{"formula": "Ga2Sc4Ge3O15", "sg": "Cc", "xc": "r²SCANh", "calculated bandgap energy [eV]": 5.25}
{"formula": "Sn5Si2Ge7", "sg": "R3m", "xc": "PBEsol", "DOS within ~0.4 eV of EF [states/eV per atom]": 0.129}
{"formula": "SnGe4C2Si", "sg": "I-4", "xc": "r2SCAN", "volume per atom [Å^3/atom]": 17.5}
{"formula": "Na5Cl4Br", "sg": "C2/m", "case": "(010) face, d_slab = 4.0 Å", "xc": "r2SCAN", "conduction band minimum below the vacuum level [eV]": 1.57}
{"formula": "Sn2CuPd", "sg": "P-3m1", "case": "point defect Sn_Cu (q = 0), 36-atom simulation cell", "xc": "r2SCAN", "mean radial shift ⟨Δr⟩ of the defect's first neighbours (negative if inward) [Å]": 0.153, "greatest distance moved by any host atom [Å]": 0.203}
{"formula": "gamma2-Mn5Al8", "sg": "R3m", "case": "Hf substituting for Mn (next to 3 Al and 9 Mn), 1 in 10", "xc": "r2SCAN", "a [Å]": 13.02, "c-axis lattice parameter [Å]": 7.836, "⟨dNN⟩ (dopant site, 12-fold coordination) [Å]": 2.746, "volume change per atom [%]": 2.984}
{"formula": "rock-salt UAs", "case": "point defect U_i (q = 0), As-rich case, periodic cell with 32 atoms", "xc": "PBEsol", "remark": "doubtful", "E_form [eV]": 3.01}
{"formula": "In5Ag2", "sg": "I4/mmm", "case": "point defect Al_In (site 2 of 3), 1 in every 25 substituted", "xc": "PET-MAD-S 1.6 (machine-learned potential)", "substitutional energy [eV]": 0.32}